Computed values

crystal	system	theory	remark	mass-weighted displacement ΔQ between the charge states (-2/-3) [amu^½ Å]	largest displacement of an atom between the charge states (-2/-3) [Å]
m-hafnium oxide	Si substitutional on Hf paired with a Si substitutional on Hf, net magnetization 0 μB (q = -2), 1 μB (q = -3), metastable geometry for q = -2	DFT-r2SCAN	one charge is never the lowest (negative U); the pair isn't bound at some charges; one charge would lose its carrier to a band	5.71	0.60